With r2SCAN meta-GGA, we obtain for NbTiSe3Te in P3m1, trigonal ((0001) biaxial strain, ε_∥ = +1.5%, ε_⊥ = 0) (remark: doubtful: the average over energy may be far from the value at the Fermi level itself, and can even change the other way) a DOS within ~0.2 eV of E_F of 0.871 states/eV per atom.
With PBE+D3(BJ), we obtain for CdTe in P63/mmc (remark: doubtful: it includes the strain energy of another functional's geometry) an E − E_WZ of 102.2 meV/atom.
Calculations on Mn2Mo in P63/mmc with DFT (PBEsol) yield a DOS within ~0.4 eV of E_F of 1.258 states/eV per atom.
With SCAN, we obtain for Fe2Pt3AuNi2 in Pmm2, orthorhombic a DOS within ~0.2 eV of E_F of 0.636 states/eV per atom, a spin polarization ratio near the Fermi energy of -60.52 % and a largest local spin magnetic moment μ_spin of 3.442 μB.
With PET-MAD-S 1.6 (machine-learned potential), we obtain for InAlP2 in P-4m2, tetragonal (under biaxial strain of -0.8% in the (001) plane) a volume per atom of 22.8 Å3/atom.
Calculations on Fe4Ir2PtNi in C2/m with DFT (PBE) yield a formation energy per atom of -0.08 eV per atom.
Calculations on Ag3Cu3Sn2 in Pm, monoclinic with PW91 yield a DOS within ~0.2 eV of E_F of 0.251 states/eV per atom.
Calculations on Zr3TaAl2C2 in P3m1, trigonal with PW91 yield a volume per atom of 16.5 Å3/atom.